DFT results

clean NiAl(110) surface, ordered monolayer of the carboxylic acid C12H24O3 (R-COOH → RCOO* + ½ H2, R = 11-hydroxyundecyl), 1-molecule cell, 4.33 molecules/nm² / r2SCAN+rVV10 on rev-vdW-DF2 geometries (remark: this kind of calculation missed its lab check; such changes were mostly too negative) / work function shift relative to the uncoated surface -1.71 eV
aqueous cleavage of the Si-N bond of Si(SiH3)2(NH2)-NHSiH3 (a cluster model of silicon-rich nitride) by HF with H3O⁺, 3 extra explicit H2O, [preassociated etchant] = 1 M, associative mechanism / LC-ωPBE-D3(BJ)/SMD//B3LYP-D4 (remark: this method missed its lab check; probably overstates the barrier, as another protonated group would leave first; rough, as its top isn't a saddle; ωB97M-V's Si-N barriers are far below those from measured etch rates) / ΔG‡(25 °C, largest rise from reactants or any earlier minimum) 26.0 kJ mol⁻¹ / common logarithm of the transition-state theory (TST) rate per bond per second with 1 molar pre-associated etchant at 25 °C 8.2
bixbyite indium(III) oxide, complex formed by a substitutional Ti impurity at the In site and a vacant In site, In sites with 6 O ligands, mean bond length 2.18 Å, and 6 O ligands, mean bond length 2.19 Å, net spin moment 1 μB when the charge is +1 and 0 μB when it is 0 / DD-r2SCAN (remark: one charge is never the lowest (negative U); the host also self-traps holes; such barriers missed their lab check, and real ones can be far lower) / Marcus-theory energy barrier to hole capture, initial charge 0 0.11 eV
a bilayer of H-WSTe (S-W-Te from the bottom) in AbA AcA stacking, sites lettered from the bottom, anions in capitals / rev-vdW-DF2 (remark: not checked against measurements; rough, as the gap is nearly or fully closed) / change in electrostatic potential from the bottom vacuum to the top vacuum 2648.4 mV
a-InGaZnO (In:Ga:Zn = 5:1:6), O atom (neighbours Zn at 1.93 Å (which has 4 O), Zn at 2.10 Å (4 O), In at 2.13 Å (5 O), In at 2.42 Å (4 O); 3.05 Å from the defect) at an O vacancy with one H 2.5 Å away (charge -1; as H on metal; the missing O was bonded to 2 In and 2 Zn; the metals nearest to the vacant site are In at 1.6 Å, In at 1.9 Å, In at 2.5 Å, Zn at 2.5 Å and Zn at 2.8 Å) / HSE06 ΔSCF on r2SCAN geometries (remark: not checked against measurements; a learned potential made the glass; it may ionize in a larger cell; metals trap two of the electrons, and in HSE06 such forms are almost never as stable as charge +1; includes a lasting rearrangement of the glass; without the cell's charged background, about 0.2 eV higher per unit of positive charge) / XPS chemical shift ΔEb of the O 1s level relative to its mean in the defect-free film -0.53 eV
Zn2SnO4 (P4122) with W on 3.12% of the Zn sites (7.7×10²⁰ cm⁻³), periodic array of neutral dopants, site beside 6 O, at the undoped r2SCAN lattice, site symmetry 2, no spin-orbit coupling / r²SCAN (remark: not checked against measurements) / electron–dopant scattering potential (rms matrix element × cell volume) for states 0.63 Å⁻¹ apart and 1.11 eV from the band edge 18 eV Å³
gaseous CoCp(chd)⁻, doublet, anion of: (1,3-cyclohexadiene)(cyclopentadienyl)cobalt / ωB97X-D3(BJ) / ZPVE 5.577 eV
amorphous indium zinc oxide with an atomic In:Zn ratio of 2:1, O atom (bonded to 4 In; 3.20 Å from the defect) at an O vacancy holding one H (charge +1; as H on metal; the missing O was bonded to 2 In and 1 Zn; nearest metals Zn at 1.8 Å, In at 2.1 Å, In at 2.6 Å, In at 3.7 Å and Zn at 3.8 Å) / LAK on r2SCAN geometries (remark: such values missed their lab check; a learned potential made the glass; includes a lasting rearrangement of the glass) / nuclear quadrupole coupling constant C_Q of ¹⁷O 1.54 MHz
amorphous In-Ga oxide (In:Ga = 1:1), In atom (bonded to 5 O at 2.05 to 2.37 Å) (the lower in coupling of 2 such), defect-free, quenched sample 8 / HSE06 on r2SCAN geometries (remark: such values missed their lab check, which had only other elements; a learned potential made the glass) / indium-115 quadrupolar coupling C_Q -272 MHz
InMe3 adsorbed on InP(100)-(2×2), ending in P dimers with one H each, 0.72 intact molecules per nm² / r2SCAN+rVV10 (remark: not checked against measurements; at best metastable, as a reacted form is lower in r2SCAN+rVV10) / electronic adsorption energy ΔE_ads, exothermic negative -1.01 eV
HfZrO4 (Pc), La on Zr's site next to Ta on Hf's site, polar orthorhombic phase, Hf and Zr in alternate (001) planes, charge 0, atom: O with 1 Ta at 1.93 Å, 1 Hf at 2.24 Å and 1 Zr at 2.28 Å, 1.9 Å from the defect / r²SCAN / net Bader charge on O in the ground state -1.26 e / defect-induced change in the Bader charge on oxygen 0.06 e
SiMe3(NMe2) adsorbed on GaAs(110), with one OH on each top Ga and one H on each top As, 0.74 intact molecules per nm² / r2SCAN+rVV10 (remark: the surface is metastable, as it has a lower form; at best metastable, as a reacted form is lower in r2SCAN+rVV10) / total Bader charge summed over the adsorbate atoms, net of nuclear charge 0.05 e / adsorption-induced change in vacuum level, ΔE_vac -0.47 eV
amorphous indium zinc oxide with an atomic In:Zn ratio of 1:5, O atom (bonded to 4 Zn; 2.87 Å from the defect) at interstitial H (charge -1; as H on metal; nearest metals Zn at 1.7 Å, Zn at 1.8 Å, Zn at 2.2 Å, Zn at 2.7 Å and Zn at 2.7 Å) / r²SCAN (remark: not checked against measurements; a learned potential made the glass; usually not the lowest form at this charge; without the cell's charged background, about 0.2 eV higher per unit of positive charge; with the core hole its sign may differ) / initial-state contribution to the O 1s binding energy shift from the average over O atoms in the defect-free film -0.28 eV / O 1s binding energy shift in the initial-state approximation, relative to the same atom without the defect -0.31 eV
tetragonal STO, complex formed by a substitutional Mg impurity at the Ti site and a vacant O site, charge state +1, S = 1/2, at the O site coordinated by 4 Sr and 2 Ti at an average distance of 2.49 Å, approximately C1 symmetry / HSE (remark: this charge is never the stable one; some of the distortion may be the host's own) / spin population summed over all Mg atoms 0.00 electrons / spin population summed over all O atoms 1.07 electrons / spin population summed over all Sr atoms -0.01 electrons / spin population summed over all Ti atoms -0.06 electrons
gas-phase formation of W(CH3O)3F3 and HF from W(CH3O)2F4 and CH3OH by protonolysis / PBE0-D3(BJ)//ωB97X-D3(BJ) (remark: the same calculation in ωB97M-V missed its lab check on transition metals' reaction enthalpies) / enthalpy change from reactants to products at 298 K 4.8 kJ mol⁻¹
lone Co atom adsorbed on Pt(111) with both in-plane lattice constants expanded by 1.5% / GGA-PBEsol / minimum adatom–Pt distance in the ground-state adsorption geometry 2.34 angstrom / had at the global-minimum site (zero at the clean surface's outermost atom) 1.55 angstrom / Bader charge q in the most favorable site 0.49 e / absolute Hirshfeld spin moment of the adatom at its most stable site 2.16 μ_B / energy in the hcp hollow less that in the fcc hollow 0.036 eV
Ni(iPr-dad)2 adsorbed on Ni(111), iPr-dad: 1,4-diisopropyl-1,4-diazabutadiene / r2SCAN+rVV10//rev-vdW-DF2 (remark: the same calculation in rev-vdW-DF2 missed its lab check on binding energies) / harmonic free energy of adsorption at 10 Pa and 200 °C -1.96 eV / harmonic free energy of adsorption at 10 Pa and 300 °C -1.59 eV / harmonic free energy of adsorption at 10 Pa and 400 °C -1.22 eV
β-Si3N4(0001) with 6.0 F and 6.0 NH per nm², surface F atom (bonded to Hf of the adsorbate; accepting 2 H bonds from N; 0.7 Å above the adsorbate-free surface's top heavy atom) beside reacted HfCp2Me2 (split into C11H13FHf (with F from the slab, with no bond to the surface) and CH3 (on Si)), coverage 0.67 per nm² / r2SCAN ΔSCF on r2SCAN+rVV10 geometries (remark: its lab check passed, but had no case like this; other products may be lower) / F 1s binding energy (referenced to the vacuum level of the adsorbate-free surface, calibrated to one measured line) 689.79 eV
polar Pca2₁ phase of ZrO2 with 18.8 cat.% Tb and compensating vacancies on 4.69% of O sites, cell and ions relaxed to zero stress, single Zr26Tb6O61 SQS cell / r2SCAN+rVV10 (remark: the polar phase is strongly distorted; a more distorted form of the stress-free polar phase is lower) / Bader charge of Tb (average) 2.19 e / Bader charge of Zr (average) 2.68 e / Bader charge of O (average) -1.36 e
zinc-blende gallium antimonide, substitutional Na impurity at the Ga site, charge state -2, off-site Na (interstitial–vacancy-like), free-carrier scattering neglected, defect concentration 1×10²⁰ cm⁻³, 300 K, RTA / PBEsol (partly with r2SCAN force constants) + T-matrix and Boltzmann transport (remark: the same calculation in r2SCAN missed its lab check on dopants that give free carriers; the defect's scattering is probably a little low; from a small supercell, whose images affect the defect strongly; the host's gap nearly or wholly closes in this functional) / 50% accumulation frequency of the lattice thermal conductivity 0.70 THz / phonon mean free path ℓ at which the normalised accumulated κ is 50% 400 nm
CoSi2 (Fm-3m), interstitial Ta next to a vacancy of Co, in a hole beside the vacant site / RPBE (remark: not checked against measurements; probably only metastable against splitting into two defects) / formation energy relative to that of off-center Ta on Co's site -0.38 eV / formation energy relative to the most stable Ta site in the extreme Co-rich limit, where a native defect has zero formation energy 1.57 eV / formation energy relative to the most stable Ta site in the extreme Si-rich limit, where a native defect has zero formation energy 0.61 eV / relative formation energy of Ta (most stable site = 0) at chemical potentials midway between the two limits 1.06 eV
a-InGaZnO (In:Ga:Zn = 1:4:1), Ga atom (bonded to 5 O at 1.88 to 2.04 Å), pristine structure from quench run 3 / r²SCAN (remark: such values missed their lab check; a learned potential made the glass) / nuclear quadrupole coupling constant C_Q of ⁷¹Ga -14.0 MHz / EFG asymmetry parameter η 0.75
ScSi(010) slab with one Ta atom substituted at the Si site 5.4 Å below its Sc-terminated surface, axes labelled so that c < a < b / r2SCAN+rVV10 on rescaled rev-vdW-DF2 geometries (remark: the same calculation in rev-vdW-DF2 missed its lab check on pure metals; run without spin, though it may be magnetic) / energy to replace one silicon atom with tantalum using the elemental solids as reservoirs 4.16 eV
alpha-quartz silicon dioxide, complex formed by a substitutional F impurity at the O site and a substitutional S impurity at the O site, N↑ − N↓ equivalent to 1 μB at q = 0 and 0 μB at q = -1, higher-lying local minimum at q = -1 / r2SCAN + one-dimensional multiphonon theory with HSE06 coupling (remark: one charge is never the lowest (negative U); one vibration describes it poorly; near or past the s-wave limit, so it only shows fast capture; depends on where the coupling is taken; such values missed their lab check badly, and real capture can be far faster) / electron capture cross-section σn at 300 K via direct multiphonon emission, defect charge q = 0 before capture 4.2e-13 cm²